Computed values

trigonal Pt5Se6Te4 in P-3m1
functional: r²SCAN+D3(BJ)
lattice parameter along the a axis: 3.865 Å
lattice constant c: 25.94 Å

tetragonal MnNiZn6 in P4/mmm
functional: DFT (PBEsol)
magnetic moment: 0.35 μ_B/atom

triclinic CsMnTe2 in P-1, magnesium dopant on a manganese site, 1 in 8
functional: hybrid DFT (HSE06)
computed largest energy gap near the Fermi level: 0.707 eV
computed ε(lowest unoccupied) − ε(highest occupied): 0.000 eV
net magnetic moment of the simulation cell (spin only): 3 μB
largest on-site spin moment: 4.212 μB

lutetium oxybromide, tellurium dopant on a bromine site in a sheet, 12.5% Te
functional: LAK
remark: doubtful
net magnetic moment of the simulation cell (spin only): 1 μB
largest on-site spin moment: 0.445 μB

tetragonal LaIr2GaGe(100) slab in P4/nmm, 10.5 Å film
functional: hybrid DFT (HSE06)
average DOS within approximately ±0.2 eV of the Fermi level: 0.434 states/eV per atom

tetragonal CaRu2GeAs in I4mm
functional: DFT-LDA
average DOS within approximately ±0.2 eV of the Fermi level: 0.550 states/eV per atom

orthorhombic Ti2RuNiGe2 in Pmn21
functional: DFT (r2SCAN)
lattice parameter along the a axis: 3.820 Å
b lattice parameter: 6.288 Å
lattice constant c: 7.251 Å

tetragonal PbSi3 in P-4m2, indium dopant on a lead site, 1 in 8
functional: DFT (r2SCAN)
average DOS within approximately ±0.4 eV of the Fermi level: 0.178 states/eV per atom

orthorhombic HfZr2Fe6Al3 in Immm
functional: DFT (r2SCAN)
remark: doubtful: the cells may be in different spin or electronic states, so their differences needn't come from the stated change
magnetic moment: 1.05 μ_B/atom

hexagonal quicklime(10-10) slab in P63/mmc, 10.3 Å film
functional: DFT (r2SCAN)
ionisation energy: 4.12 eV

BiSb2GaSe6, neutral antimony vacancy defect (5-fold site) in a sheet, 20-atom cell, from the pure elements
functional: SevenNet-0 (machine-learned potential)
E_f: 0.94 eV

β′-molybdenum(VI) oxide, manganese dopant on a molybdenum site (4-fold site), 1 in 8
functional: DFT (PBEsol)
remark: doubtful
substitution energy E_sub: 4.19 eV

trigonal Ta2Nb2CN(11-20) slab in P3m1, 6.2 Å film
functional: r²SCAN+rVV10
E_surf: 3.51 J/m2

cubic Y4PtGa12 in Im-3m
functional: DFT (PBEsol)
average DOS within approximately ±0.4 eV of the Fermi level: 0.243 states/eV per atom

ScBi2S4Cl in C2/m, P substituting for S (next to 1 Bi and 2 Sc), 1 in 12
functional: DFT (r2SCAN)
computed largest energy gap near the Fermi level: 1.836 eV
computed ε(lowest unoccupied) − ε(highest occupied): 0.000 eV

tetragonal MgMo4Ir5 in P4/mmm
functional: r²SCAN+SOC
remark: doubtful: it includes the strain energy of another functional's geometry
formation energy per atom: -0.33 eV/atom

gallium(III) sulfide, cobalt dopant on a gallium site (6-fold site) in a sheet, 1 in 16
functional: HISS
remark: doubtful
ionisation energy: 7.64 eV

TiNb2CN2 in I4/mmm, (110) surface, 6.5 Å film
functional: HISS
E_vac − E_F: 2.84 eV

tetragonal CaRh2Si2(100) slab in I4/mmm, 4.0 Å film
functional: DFT (PBEsol)
remark: doubtful
average DOS within approximately ±0.2 eV of the Fermi level: 0.567 states/eV per atom

monoclinic Ni2Al9 in P21/c, neutral aluminum vacancy defect (site 5 of 5), 44-atom cell, Al-rich
functional: r²SCAN+rVV10
E_f: 1.15 eV

hexagonal Nb2Fe3Co in P63/mmc
functional: DFT (r2SCAN)
lattice parameter along the a axis: 4.887 Å
lattice constant c: 7.892 Å

tetragonal La2Ni4InGa3 in P-4m2, neutral gallium-on-lanthanum antisite defect, 30-atom cell
functional: DFT (r2SCAN)
average DOS within approximately ±0.4 eV of the Fermi level: 0.677 states/eV per atom

CsBC4N4 in I41/a, neutral N-on-B antisite, 40-atom cell
functional: HSEsol
computed largest energy gap near the Fermi level: 3.456 eV
computed ε(lowest unoccupied) − ε(highest occupied): 3.456 eV

L12-ordered CoPt3, molybdenum dopant on a platinum site, 1 in 24
functional: DFT (r2SCAN)
remark: doubtful
average DOS within approximately ±0.4 eV of the Fermi level: 0.769 states/eV per atom
spin polarization around the Fermi energy: -27.46 %
net magnetic moment of the simulation cell (spin only): 20.59 μB
largest on-site spin moment: 2.209 μB